First-principles data

According to r²SCAN+rVV10, the reaction MoO2Cl2 → MoO2Cl* + Cl* at a full inhibitor layer of trimethoxy(phenyl)silane (bound by SiPh(OMe)3 → SiC8H11O2* + CH3O*; 1.1 per nm²), less one molecule per cell, on pristine TiN(100) (A = 1.78 nm² per cell) has a Bader charge of the reacting Ti atom at the transition state of 1.86 e, a Bader charge of the reacting Mo atom at the transition state of 1.67 e and a Bader charge of the reacting Cl atom at the transition state of -0.75 e.